Relaxed structures from a DFT study of these cases, among others:
- the reaction H(surface) + HF(g) → F(surface) + H2(g) on Si(111), with one H on each top Si atom, after replacing 0.9 H per nm² by F
- the reaction H(surface) + 1/2 F2(g) → F(surface) + 1/2 H2(g) on Si(111), with one H on each top Si atom, after replacing 0.9 H per nm² by F
- the removal of one surface atom as SiF(g) on Si(111), with one H on each top Si atom, after replacing 0.9 H per nm² by F
- the removal of one surface atom as SiH(g) on Si(111), with one H on each top Si atom
- the reaction H(surface) + HF(g) → F(surface) + H2(g) on Si(111), with one H on each top Si atom, after replacing 2.6 H per nm² by F
- the reaction H(surface) + 1/2 F2(g) → F(surface) + 1/2 H2(g) on Si(111), with one H on each top Si atom, after replacing 2.6 H per nm² by F
- the removal of one surface atom as SiF(g) on Si(111), with one H on each top Si atom, after replacing 2.6 H per nm² by F
- the removal of one surface atom as SiF2(g) on Si(111), with one H on each top Si atom, after replacing 2.6 H per nm² by F

They can include metastable forms and reference structures, such as a clean host or a free molecule. Learned potentials proposed many of the starting structures, and made any amorphous part.

The surface at one coverage (FH17Si54), relaxed in r2SCAN+rVV10 with the first 27 atoms held:
72
Lattice="11.531 0 0 -5.7655 9.9861 0 0 0 30" pbc="T T F"
H 1.922 1.11 2
H 5.765 1.11 2
H 9.609 1.11 2
H 0 4.438 2
H 3.844 4.438 2
H 7.687 4.438 2
H -1.922 7.767 2
H 1.922 7.767 2
H 5.766 7.767 2
Si 1.922 1.11 3.496
Si 5.765 1.11 3.496
Si 9.609 1.11 3.496
Si 0 4.438 3.496
Si 3.844 4.438 3.496
Si 7.687 4.438 3.496
Si -1.922 7.767 3.496
Si 1.922 7.767 3.496
Si 5.766 7.767 3.496
Si 0 0 4.28
Si 3.844 0 4.28
Si 7.687 0 4.28
Si -1.922 3.329 4.28
Si 1.922 3.329 4.28
Si 5.766 3.329 4.28
Si -3.844 6.657 4.28
Si 0 6.657 4.28
Si 3.844 6.657 4.28
Si -0.001 0.003 6.628
Si 3.844 0.002 6.629
Si 7.685 0.002 6.629
Si -1.923 3.33 6.629
Si 1.921 3.33 6.629
Si 5.765 3.329 6.629
Si -3.843 6.658 6.628
Si -0.001 6.659 6.629
Si 3.842 6.658 6.628
Si -0.001 2.221 7.416
Si 3.843 2.221 7.417
Si 7.687 2.221 7.417
Si -1.922 5.549 7.417
Si 1.92 5.549 7.416
Si 5.765 5.551 7.411
Si -3.846 8.877 7.411
Si -0.001 8.877 7.417
Si 3.844 8.877 7.411
Si -0.001 2.221 9.768
Si 3.843 2.221 9.769
Si 7.686 2.221 9.769
Si 5.764 5.542 9.764
Si -1.923 5.55 9.768
Si 1.921 5.55 9.768
Si -3.838 8.883 9.764
Si -0.001 8.879 9.769
Si 3.836 8.883 9.763
Si 1.921 1.114 10.531
Si 5.764 1.112 10.531
Si 9.608 1.114 10.532
Si -0.001 4.441 10.53
Si 3.841 4.439 10.532
Si 7.688 4.44 10.532
Si -1.921 7.768 10.531
Si 1.919 7.768 10.531
Si 5.764 7.769 10.502
H 1.923 1.113 12.026
H 5.765 1.112 12.026
H 9.607 1.112 12.026
H -0.001 4.441 12.025
H 3.843 4.438 12.026
H 7.686 4.439 12.026
H -1.921 7.771 12.026
H 1.919 7.77 12.026
F 5.764 7.769 12.119

The surface at one coverage (F3H15Si54), relaxed in r2SCAN+rVV10 with the first 27 atoms held:
72
Lattice="11.531 0 0 -5.7655 9.9861 0 0 0 30" pbc="T T F"
H 1.922 1.11 2
H 5.765 1.11 2
H 9.609 1.11 2
H 0 4.438 2
H 3.844 4.438 2
H 7.687 4.438 2
H -1.922 7.767 2
H 1.922 7.767 2
H 5.766 7.767 2
Si 1.922 1.11 3.496
Si 5.765 1.11 3.496
Si 9.609 1.11 3.496
Si 0 4.438 3.496
Si 3.844 4.438 3.496
Si 7.687 4.438 3.496
Si -1.922 7.767 3.496
Si 1.922 7.767 3.496
Si 5.766 7.767 3.496
Si 0 0 4.28
Si 3.844 0 4.28
Si 7.687 0 4.28
Si -1.922 3.329 4.28
Si 1.922 3.329 4.28
Si 5.766 3.329 4.28
Si -3.844 6.657 4.28
Si 0 6.657 4.28
Si 3.844 6.657 4.28
Si -0.001 0.001 6.629
Si 3.843 0.001 6.629
Si 7.687 0.002 6.629
Si -1.922 3.33 6.629
Si 1.921 3.331 6.629
Si 5.764 3.33 6.629
Si -3.844 6.659 6.629
Si -0.001 6.659 6.629
Si 3.843 6.659 6.629
Si 0.001 2.22 7.415
Si 3.842 2.22 7.415
Si 7.687 2.222 7.415
Si -1.924 5.548 7.415
Si 5.766 5.548 7.415
Si 1.921 5.551 7.415
Si -3.844 8.879 7.415
Si 0.001 8.877 7.415
Si 3.842 8.877 7.414
Si -0.008 2.225 9.767
Si 3.85 2.225 9.767
Si 7.687 2.212 9.768
Si 1.921 5.541 9.768
Si -1.916 5.554 9.767
Si 5.757 5.554 9.767
Si -3.845 8.87 9.768
Si -0.008 8.883 9.767
Si 3.85 8.882 9.767
Si 1.921 1.111 10.506
Si 5.765 1.111 10.538
Si 9.608 1.111 10.538
Si -0.001 4.44 10.538
Si 3.843 4.44 10.538
Si 7.686 4.44 10.506
Si -1.923 7.769 10.538
Si 1.921 7.769 10.505
Si 5.764 7.769 10.538
H 5.764 1.111 12.031
H 9.609 1.111 12.031
H -0.001 4.44 12.031
H 3.843 4.44 12.031
H -1.922 7.769 12.031
H 5.764 7.769 12.031
F 1.921 1.111 12.12
F 7.686 4.44 12.12
F 1.921 7.769 12.12

The surface at one coverage (F6H12Si54), relaxed in r2SCAN+rVV10 with the first 27 atoms held:
72
Lattice="11.531 0 0 -5.7655 9.9861 0 0 0 30" pbc="T T F"
H 1.922 1.11 2
H 5.765 1.11 2
H 9.609 1.11 2
H 0 4.438 2
H 3.844 4.438 2
H 7.687 4.438 2
H -1.922 7.767 2
H 1.922 7.767 2
H 5.766 7.767 2
Si 1.922 1.11 3.496
Si 5.765 1.11 3.496
Si 9.609 1.11 3.496
Si 0 4.438 3.496
Si 3.844 4.438 3.496
Si 7.687 4.438 3.496
Si -1.922 7.767 3.496
Si 1.922 7.767 3.496
Si 5.766 7.767 3.496
Si 0 0 4.28
Si 3.844 0 4.28
Si 7.687 0 4.28
Si -1.922 3.329 4.28
Si 1.922 3.329 4.28
Si 5.766 3.329 4.28
Si -3.844 6.657 4.28
Si 0 6.657 4.28
Si 3.844 6.657 4.28
Si 0 0.001 6.629
Si 3.843 0.001 6.629
Si 7.687 0.001 6.629
Si -1.923 3.33 6.629
Si 1.921 3.33 6.629
Si 5.765 3.33 6.629
Si -3.844 6.658 6.629
Si -0.001 6.659 6.629
Si 3.843 6.659 6.629
Si -0.001 2.221 7.414
Si 3.844 2.221 7.414
Si 7.687 2.219 7.414
Si -1.921 5.549 7.414
Si 1.921 5.548 7.414
Si 5.764 5.549 7.414
Si -3.844 8.876 7.414
Si -0.001 8.878 7.414
Si 3.844 8.878 7.414
Si 0.008 2.215 9.768
Si 3.834 2.215 9.768
Si 7.687 2.23 9.768
Si -1.931 5.544 9.768
Si 5.774 5.543 9.768
Si 1.921 5.559 9.768
Si -3.844 8.888 9.768
Si 0.008 8.872 9.768
Si 3.834 8.872 9.768
Si 5.765 1.111 10.513
Si 9.608 1.11 10.513
Si 0 4.439 10.513
Si 3.843 4.439 10.513
Si -1.923 7.768 10.513
Si 5.765 7.768 10.513
Si 1.921 1.11 10.552
Si 7.687 4.439 10.552
Si 1.921 7.768 10.552
H 1.921 1.11 12.042
H 7.687 4.439 12.042
H 1.921 7.768 12.042
F 5.765 1.111 12.121
F 9.608 1.111 12.122
F 0 4.44 12.121
F 3.842 4.439 12.121
F -1.923 7.768 12.122
F 5.765 7.769 12.122

The surface at one coverage (F9H9Si54), relaxed in r2SCAN+rVV10 with the first 27 atoms held:
72
Lattice="11.531 0 0 -5.7655 9.9861 0 0 0 30" pbc="T T F"
H 1.922 1.11 2
H 5.765 1.11 2
H 9.609 1.11 2
H 0 4.438 2
H 3.844 4.438 2
H 7.687 4.438 2
H -1.922 7.767 2
H 1.922 7.767 2
H 5.766 7.767 2
Si 1.922 1.11 3.496
Si 5.765 1.11 3.496
Si 9.609 1.11 3.496
Si 0 4.438 3.496
Si 3.844 4.438 3.496
Si 7.687 4.438 3.496
Si -1.922 7.767 3.496
Si 1.922 7.767 3.496
Si 5.766 7.767 3.496
Si 0 0 4.28
Si 3.844 0 4.28
Si 7.687 0 4.28
Si -1.922 3.329 4.28
Si 1.922 3.329 4.28
Si 5.766 3.329 4.28
Si -3.844 6.657 4.28
Si 0 6.657 4.28
Si 3.844 6.657 4.28
Si -0.001 0.001 6.628
Si 3.843 0.001 6.628
Si 7.687 0.001 6.628
Si -1.923 3.33 6.628
Si 1.921 3.33 6.628
Si 5.765 3.33 6.628
Si -3.844 6.658 6.628
Si -0.001 6.658 6.628
Si 3.843 6.658 6.628
Si -0.001 2.22 7.414
Si 3.843 2.22 7.414
Si 7.687 2.22 7.414
Si -1.922 5.549 7.413
Si 1.921 5.549 7.414
Si 5.765 5.549 7.414
Si -3.844 8.877 7.413
Si -0.001 8.877 7.414
Si 3.843 8.877 7.413
Si 0 2.219 9.768
Si 3.844 2.219 9.768
Si 7.687 2.219 9.768
Si -1.922 5.548 9.768
Si 1.922 5.548 9.768
Si 5.765 5.548 9.768
Si -3.844 8.877 9.768
Si 0 8.877 9.768
Si 3.844 8.877 9.768
Si 1.922 1.11 10.523
Si 5.765 1.11 10.523
Si 9.609 1.11 10.523
Si 0 4.438 10.523
Si 3.844 4.439 10.523
Si 7.687 4.438 10.523
Si -1.922 7.767 10.523
Si 1.922 7.767 10.523
Si 5.765 7.767 10.523
F 1.922 1.11 12.126
F 5.765 1.11 12.126
F 9.609 1.11 12.126
F 0 4.439 12.126
F 3.843 4.439 12.126
F 7.687 4.439 12.126
F -1.922 7.768 12.126
F 1.922 7.768 12.126
F 5.765 7.768 12.126
